An O atom (bonded to 2 In and 2 Zn; 3.56 Å from the defect) at an O vacancy holding two H (charge +2; as one H on metal and a hydroxyl; the missing O was bonded to 3 In and 1 Zn; nearest metals Zn at 1.7 Å, In at 2.2 Å, In at 2.3 Å, In at 2.5 Å and Zn at 3.0 Å) in amorphous form of InGaZnO4 was studied in r2SCAN (remark: not checked against measurements; a learned potential made the glass; without the cell's charged background, about 0.2 eV higher per unit of positive charge; with the core hole its sign may differ), where its O 1s binding energy shift in the initial-state approximation, relative to the O mean in the pristine film equals 0.42 eV and its O 1s binding energy shift in the initial-state approximation, relative to the same atom without the defect equals 0.49 eV.